First-principles data

the elementary step Al(C2H5)I2* + * → Al(C2H5)I* + I* on Al3Ta(110) with Al termination was studied in harmonic transition-state theory on optB88-vdW//rev-vdW-DF2 (remark: the same calculation in rev-vdW-DF2 missed its lab check on barriers), where its base-10 logarithm of the forward reaction rate constant in s⁻¹ at 200 °C equals 9.7, its base-10 logarithm of the forward reaction rate constant in s⁻¹ at 300 °C equals 10.2, its base-10 logarithm of the forward reaction rate constant in s⁻¹ at 400 °C equals 10.6, its log10 of the reverse rate constant in s⁻¹ at 300 °C, per site at unit coverages equals 11.9 and its log10 of the reaction probability per gas-surface collision at 300 °C equals 0.0.

Within harmonic transition-state theory on rev-vdW-DF2, the reaction Mo(N(CH3)2)2* + H* → Mo(N(CH3)2)* + HN(CH3)2* on Mo(111) (remark: this method missed its lab check on barriers; a lower minimum lies just before the saddle) is found to have a log10 of the forward rate constant in s⁻¹ at 200 °C, per site at unit coverages of -1.2, a log10 of the forward rate constant in s⁻¹ at 300 °C, per site at unit coverages of 1.5 and a log10 of the forward rate constant in s⁻¹ at 400 °C, per site at unit coverages of 3.4.

Within harmonic transition-state theory on r²SCAN+rVV10//rev-vdW-DF2, the dissociation of adsorbed CCHCHCO into adsorbed CCHCHC and O on Rh(111) (remark: the same calculation in rev-vdW-DF2 missed its lab check on barriers; the slab's lower magnetic state isn't used) is found to have a base-10 logarithm of the forward reaction rate constant in s⁻¹ at 200 °C of -6.0, a base-10 logarithm of the forward reaction rate constant in s⁻¹ at 300 °C of -2.6, a base-10 logarithm of the forward reaction rate constant in s⁻¹ at 400 °C of -0.2 and a log10 of the reverse rate constant in s⁻¹ at 300 °C, per site at unit coverages of -3.3.

Within harmonic transition-state theory on optB88-vdW//rev-vdW-DF2, the reaction IrCp(CO)2* + O* → Ir(CO)2* + cyclo[CH(O)CHCHCHCH]* on Ir(211) (remark: the same calculation in rev-vdW-DF2 missed its lab check on barriers; a pose with a barely broken bond is lower; a much lower path may exist; only an estimate, as no saddle converged) is found to have a log10 of the forward rate constant in s⁻¹ at 200 °C, per site at unit coverages of -13.1, a log10 of the forward rate constant in s⁻¹ at 300 °C, per site at unit coverages of -8.5 and a log10 of the forward rate constant in s⁻¹ at 400 °C, per site at unit coverages of -5.3.

BBB(ads) → B2(ads) + B(ads) on NiAl(110) with mixed Al/Ni termination was studied in harmonic transition-state theory on optB88-vdW//rev-vdW-DF2 (remark: the same calculation in rev-vdW-DF2 missed its lab check on barriers; the saddle has no imaginary mode on a rigid slab; the surface itself rearranges), where its base-10 logarithm of the forward reaction rate constant in s⁻¹ at 200 °C equals 0.6, its base-10 logarithm of the forward reaction rate constant in s⁻¹ at 300 °C equals 2.7 and its base-10 logarithm of the forward reaction rate constant in s⁻¹ at 400 °C equals 4.2.

Within harmonic transition-state theory on RPBE//rev-vdW-DF2, SiCl3I* → SiCl2I* + Cl* on the Si-terminated tetragonal MoSi2(112) surface (remark: the reactant is unbound in this method, so this means little) is found to have a base-10 logarithm of the forward reaction rate constant in s⁻¹ at 200 °C of 5.2, a base-10 logarithm of the forward reaction rate constant in s⁻¹ at 300 °C of 6.7 and a base-10 logarithm of the forward reaction rate constant in s⁻¹ at 400 °C of 7.7.

Within harmonic transition-state theory on r²SCAN+rVV10//rev-vdW-DF2, the dissociation of adsorbed CH3C(CH)CHC(CH3)CH2O into adsorbed CH3C(C)CHC(CH3)CH2O and H on Ru(10-11) (remark: the same calculation in rev-vdW-DF2 missed its lab check on barriers) is found to have a base-10 logarithm of the forward reaction rate constant in s⁻¹ at 200 °C of 9.8, a base-10 logarithm of the forward reaction rate constant in s⁻¹ at 300 °C of 10.4, a base-10 logarithm of the forward reaction rate constant in s⁻¹ at 400 °C of 10.8 and a log10 of the reverse rate constant in s⁻¹ at 300 °C, per site at unit coverages of 4.7.

the surface reaction Mo(NH2)F(ads) + H(ads) → Mo(NH2)(ads) + HF(ads) on Mo/N-terminated β-Mo2N(001) was studied in harmonic transition-state theory on optB88-vdW//rev-vdW-DF2 (remark: the same calculation in rev-vdW-DF2 missed its lab check on barriers; the saddle is only one stage's, and another may be higher; DFT didn't follow the whole path), where its log10 of the forward rate constant in s⁻¹ at 200 °C, per site at unit coverages equals -11.9, its log10 of the forward rate constant in s⁻¹ at 300 °C, per site at unit coverages equals -7.3, its log10 of the forward rate constant in s⁻¹ at 400 °C, per site at unit coverages equals -4.1 and its log10 of the reverse rate constant in s⁻¹ at 300 °C, per site at unit coverages equals 12.3.